First-principles data

crystal & system & theory & E_mix (reference: AsSbCl₃I₃ and AsSbBr₃I₃ sheets of the same type) [meV atom⁻¹] \\
\hline
ordered AsSbBr₁.₅Cl₁.₅I₃ & two-dimensional (2D) nanosheet & r2SCAN & 0.976 \\